Compound; Space group; Theory; Result; experimental value
2H-tantalum disulphide; -; r²SCAN+rVV10; "density 6.96 g/cm³; states at Fermi level 0.564 per eV per atom"; density 6.86 g/cm³ (hexagonal)
MnNiBe; I4mm; r2SCAN meta-GGA; "density 6.42 g/cm³; cohesive energy 4.11 eV/atom; states at Fermi level 0.64 per eV per atom"; -